First-principles data

Zn2PBr (R3m), lattice parameters set to Zn2AsBr values by HSEsol → calculated minimum direct energy gap 0.750 eV